chalcopyrite-type LiPN2
functional: HSEsol
net magnetic moment: 0.00 μB per atom

SrZr2SnS6 in Pmc21
functional: r2SCAN meta-GGA
volume: 23.3 Å³ per atom